DFT results

| crystal | space group | theory | calculated least direct gap [eV] |
|---|---|---|---|
| Zn₂MnNbO₆ | P1 | HSE06 | 2.86 |